Calculated properties

Q: What does r2SCAN give for the (10-10) surface of TaRu7 [P-6m2] (ending in 2 Ru over 2 Ru and TaRu)?
A: The E$_{vac}$ − E$_{F}$ is 4.75 eV.

Task: estimate the r2SCAN+U+rVV10 result for CrICl2 [C2/m].
Answer: volume per atom 26.4 A^3/atom

Q: What does r2SCAN give for a Sc$_{4}$RuPt$_{3}$(100) slab [P4/mmm, tetragonal] (RuPt$_{3}$ termination above 4 Sc)?
A: The E$_{vac}$ − E$_{F}$ is 4.72 eV.

Q: What does r2SCAN with HSE06 band edges give for Ge on the Ca site in Ca$_{2}$Ge$_{3}$O$_{8}$ [C2/m, monoclinic] (remark: further charges may be stable)?
A: The no. of unpaired e⁻ (charge +2) is 0.00, the no. of unpaired e⁻ (charge +1) is 1 and the no. of unpaired e⁻ (charge 0) is 0.00.

Task: estimate the r2SCAN with HSE06 band edges result for a Cr-on-Zn substitution in monoclinic zinc metasilicate pyroxene (atomic position 4e: 0, 0.77, 0.25).
Answer: emission bandwidth at room temperature for hole capture by a center of charge 0 0.74 eV

Q: What does r2SCAN give for Co and Mn on each other's sites in Co$_{2}$MnSn [Fm$\bar{3}$m, cubic] (charge: 0)?
A: The site-exchange energy for two neighboring atoms is 0.79 eV.

Task: estimate the HSE06 result for a random alloy of Ba$_{0.095}$Pb$_{0.905}$TiO$_{3}$ [P4mm, tetragonal].
Answer: gaps to the conduction edge at other points (Z) 3.13 eV

Q: What does r2SCAN+rVV10 with HSE06 band edges give for a Sn-on-Sb substitution in tetradymite-type Sb$_{2}$Te$_{2}$Se [R$\bar{3}$m, rhombohedral] (growth conditions most conducive to defect formation)?
A: The formation energy at the VBM for charge state 0 is 0.11 eV and the formation energy at the VBM for charge state -1 is 0.11 eV.

Q: What does r2SCAN give for a SrMg$_{9}$Ga$_{3}$(001) slab [C2/m, monoclinic] (2 Mg termination above 2 Mg and MgGa)?
A: The E$_{vac}$ − E$_{F}$ is 3.59 eV.

Task: estimate the r2SCAN result for B and Mo on each other's sites in molybdenum borocarbide [Cmcm, orthorhombic] (charge: 0) (remark: ends as another defect, in which an exchanged atom lies far from the site that it was given).
Answer: site-exchange energy for two neighboring atoms 7.59 eV

Q: What does HSE06 give for Zn on the Sn site in Zn$_{2}$SnSiN$_{4}$ [Pmn2$_{1}$, orthorhombic] (remark: further charges may be stable)?
A: The (-/2-) double acceptor level above the valence band is 0.96 eV and the (-/2-) double acceptor level below the conduction band is 1.60 eV.

Q: What does r2SCAN with HSE06 band edges give for a vacancy on the Mg sublattice in MgTa$_{2}$Ir$_{3}$Sb$_{3}$ [Cc, monoclinic]?
A: The no. of unpaired e⁻ (charge 0) is 0.00, the no. of unpaired e⁻ (charge -1) is 1 and the no. of unpaired e⁻ (charge -2) is 0.00.

Task: estimate the DD-RSH-CAM result for an interstitial F atom in indium phosphide.
Answer: (+/-) transition level above the valence band 0.38 eV and (+/-) transition level below the conduction band 1.08 eV

Task: estimate the HSE06 result for Mg on Cu's site in CuAlCl4 [P-42c].
Answer: (+/-) transition level above the valence band 3.21 eV and (+/-) transition level below the conduction band 1.28 eV

Task: estimate the r2SCAN+rVV10 result for a Sr$_{5}$Al$_{2}$As$_{6}$(010) slab [Pbam, orthorhombic] (a half-occupied layer of Sr termination above Sr and As, from the bulk band edges).
Answer: EA 2.02 eV

Q: What does r2SCAN give for a complex of a Ta-on-Zr substitution and an Al-on-Zr substitution in m-zirconia (remark: the host may rearrange around Al_Zr–Ta_Zr(+2); the host may rearrange around Al_Zr(+1))?
A: The E$_{b}$ (positive means attraction) for Al$_{\mathrm{Zr}}^{+}$ + Ta$_{\mathrm{Zr}}^{+}$ → (Al$_{\mathrm{Zr}}$–Ta$_{\mathrm{Zr}}$)$^{2+}$ is 0.01 eV.

Q: What does r2SCAN give for a random alloy of Hf$_{0.95}$Sn$_{0.05}$O$_{2}$ [P2$_{1}$/c, monoclinic]?
A: The mean Hf–O NN distance is 2.15 Å and the mean Sn–O NN distance is 2.15 Å.

Task: estimate the HSE06 result for a complex of a Mg-on-Al substitution and a Ga-on-Al substitution in θ-alumina.
Answer: E$_{b}$ (positive means attraction) for Fermi level at the valence band maximum -0.01 eV, E$_{b}$ (positive means attraction) for Fermi level in the middle of the gap -0.01 eV, E$_{b}$ (positive means attraction) for Fermi level at the conduction band minimum -0.01 eV and E$_{b}$ (positive means attraction) for neutral defects -0.01 eV

Task: estimate the r2SCAN with HSE06 band edges result for a vacancy on the Ba sublattice in Ba$_{4}$Sn$_{3}$O$_{10}$ [I4/mmm, tetragonal] (atomic position 4e: 0, 0, 0.3) (remark: further charges may be stable).
Answer: (-/2-) double acceptor level above the valence band 1.05 eV and (-/2-) double acceptor level below the conduction band 2.08 eV

Task: estimate the r2SCAN+rVV10 result for a Ba$_{3}$N(10$\bar{1}$0) slab [P6$_{3}$/mcm, hexagonal] (Ba termination above BaN).
Answer: E$_{vac}$ − E$_{F}$ 2.67 eV

Q: What does r2SCAN give for CaZn$_{2}$ [Imma, orthorhombic]?
A: The volume per atom is 20.6 A^3/atom.

Task: estimate the HSE06 result for the (10-11) surface of Ba2H3I [P-3m1] (ending in half a plane of H over H and Ba2I, from the bulk band edges).
Answer: EA 1.38 eV

Q: What does HSE06 give for a K2NiF4-type Ba$_{2}$ZrO$_{4}$(110) slab (a half-occupied layer of O termination above Ba$_{2}$ZrO$_{2}$, from the bulk band edges)?
A: The ionisation energy is 6.11 eV.

Q: What does r2SCAN with HSE06 band edges give for an Er-on-Hf substitution in Hf$_{2}$N$_{2}$S [P$\bar{3}$m1, trigonal] (growth conditions most conducive to defect formation)?
A: The formation energy at the VBM for charge state 0 is 1.42 eV and the formation energy at the VBM for charge state -1 is 1.43 eV.

Task: estimate the HSE06 result for a N interstitial in La(CN$_{2}$)Cl [P2$_{1}$/m, monoclinic].
Answer: (3+/2+) triple donor level above the valence band 0.43 eV, (3+/2+) triple donor level below the conduction band 4.23 eV, (0/-) acceptor level above the valence band 1.99 eV, (0/-) acceptor level below the conduction band 2.67 eV, (-/3-) transition level above the valence band 3.05 eV and (-/3-) transition level below the conduction band 1.61 eV

Task: estimate the r2SCAN result for a FeSiB(001) slab [C2/m, monoclinic] (Si termination above Fe).
Answer: half the trace of the surface stress tensor (tensile positive) 0.9 N/m

Q: What does HSE06 give for a vacancy on the Si sublattice in disilicon dinitride oxide [Cmc2$_{1}$, orthorhombic] (remark: v_Si(-3) may not be converged; v_Si can rearrange into a lower defect)?
A: The M$_{tot}$ (q = -3) is 1 μB.

Task: estimate the r2SCAN with HSE06 band edges result for a Ge interstitial in lutetium pyrogermanate [P$\bar{1}$, triclinic] (growth conditions most conducive to defect formation).
Answer: defect formation energy at mid-gap 2.80 eV

Q: What does r2SCAN with HSE06 band edges give for Li on Sr's site in Sr2InTaO6 [P21/c] (in the growth that favours it most)?
A: The defect formation energy at mid-gap is 0.38 eV.

Q: What does r2SCAN give for the (001) surface of Ca2NiSn6 [Amm2] (ending in 2 Sn over 2 Sn and Ni and, on the other side, ending in Ca over Sn)?
A: The average surface energy of the two slab faces is 0.46 J/m^2 and the mean direction-averaged surface stress (tensile positive) is 0.1 N/m.

Q: What does r2SCAN give for a Zr$_{5}$AlSn$_{3}$(0001) slab [P6$_{3}$/mcm, hexagonal] (a half-occupied layer of Zr$_{2}$Al termination above Zr$_{3}$Sn$_{3}$)?
A: The outward shift δz of outer Zr atoms with respect to mid-slab is -0.22 Å and the outward shift δz of outer Al atoms with respect to mid-slab is -0.05 Å.

Q: What does r2SCAN give for the (31-3) surface of BaPt2Si2 [C2/c] (ending in BaPt2Si over 2 Si)?
A: The E$_{vac}$ − E$_{F}$ is 3.69 eV.